Simulation summary

Task: estimate the r²SCAN+U result for NiAu2ZrO4 (C2/c, no. 15).
Answer: formation energy -1.72 eV per atom

Task: estimate the r2SCAN meta-GGA result for Y2RuO4F (I4/m, no. 87).
Answer: density 5.79 g/cm³, cohesive energy 6.40 eV/atom and states at Fermi level 0.274 per eV per atom